{"compound": "three-step thermal ALD of NiSi with NiCl₂, SiH₄ and H₂ pulses, in that order, on NiSi(111) with mixed Ni–Si termination", "system": "doses: 10 Pa for 2 s then 100 Pa for 10 s then 100 Pa for 10 s, with 5 s purges", "method": "a mean-field microkinetic model on optB88-vdW//rev-vdW-DF2 (worse than guessing on published processes)", "remark": "this model missed its lab check; growth from the precursor alone may be false; some by-products' volatility is assumed; a dose's limit may be the assumed depth at some temperatures; near this end, the cycles swing, perhaps falsely, and their mean is taken", "ALD window lower temperature limit, 50–400 °C scan [°C]": 175}
{"compound": "thermal ALD of Mo on Mo(110) using bis(ethylbenzene)molybdenum followed by O₃", "system": "doses: 10 Pa for 2 s then 100 Pa for 10 s, with 5 s purges, PhEt: ethylbenzene", "method": "a mean-field microkinetic model on rev-vdW-DF2 (worse than guessing on published processes)", "remark": "this model missed its lab check; the model has no sink for the precursor's carbon, so any that stays limits growth; saturation is unsure, as dense layers rebuild the surface; rests on which adsorbates are assumed to crowd each other; the precursor may go on decomposing, so the real window may end far lower; the film may be impure", "ALD window lower temperature limit, 50–400 °C scan [°C]": 375}